Simulation summary

HSE06 gives Mn on the Ti site (Mn_Ti) in tetragonal TiSrO3 (charge -1, spin 2, about C1 symmetry, nucleus: Ti with 6 O at 1.80 to 2.05 Å, 3.89 Å from the atom with the most spin) (remark: hardly checked against measurements for such a metal; some of the distortion may be the host's own) a ⁴⁷Ti isotropic hyperfine coupling constant of -0.87 MHz and an axial component of the ⁴⁷Ti hyperfine tensor, (A∥ − a_iso)/2 of -0.20 MHz. r²SCAN on HSE06 geometries predicts that Ru on Ti's site in rutile TiO2 (P42/mnm) (charge +2, spin 1, about C2 symmetry, nucleus: Ti with 6 O at 1.83 to 2.12 Å, 3.04 Å from the atom with the most spin, mean of 2 alike) (remark: hardly checked against measurements for such a metal; in a test radical the isotropic part was over 25% off the all-electron value) has a ⁴⁷Ti isotropic hyperfine coupling constant of -5.83 MHz and an axial component of the ⁴⁷Ti hyperfine tensor, (A∥ − a_iso)/2 of -0.78 MHz. r²SCAN on HSE06 geometries predicts that the Si-Ti pair (Si_Hf–Ti_Hf) in zircon-type HfSiO4 (charge +1, spin 1/2, about C1 symmetry, nucleus: Ti with 7 O at 1.88 to 2.17 Å, part of the defect, 5.41 Å from the atom with the most spin) (remark: transition-metal guests' couplings missed their lab check; in a test radical the isotropic part was over 25% off the all-electron value) has a ⁴⁷Ti isotropic hyperfine coupling constant of 0.05 MHz and an axial component of the ⁴⁷Ti hyperfine tensor, (A∥ − a_iso)/2 of -0.03 MHz. DD-PBE0 on HSE06 geometries predicts that the Ti-vacancy pair (Ti_Mg–V_Mg) in rock-salt MgO (charge +2, spin 1, about C2v symmetry, nucleus: Ti with 6 O at 1.88 to 2.10 Å, part of the defect, 4.58 Å from the atom with the most spin) (remark: transition-metal guests' couplings missed their lab check; HSE06, which gave the structure, may spread the hole too far) has a ⁴⁷Ti isotropic hyperfine coupling constant of -0.04 MHz and an axial component of the ⁴⁷Ti hyperfine tensor, (A∥ − a_iso)/2 of -0.03 MHz. r²SCAN on HSE06 geometries predicts that the O-Ti pair (O_N–Ti_Al) in wurtzite AlN (charge -1, spin 3/2, about C1 symmetry, nucleus: Ti with 3 N at 2.06 to 2.21 Å and 1 O at 2.16 Å, part of the defect and with the most spin) (remark: transition-metal guests' couplings missed their lab check; much of the isotropic part may be the PAW potential's error; the orbital term is left out, and may be large; in a test radical the isotropic part was over 25% off the all-electron value) has a ⁴⁷Ti isotropic hyperfine coupling constant of -7.77 MHz.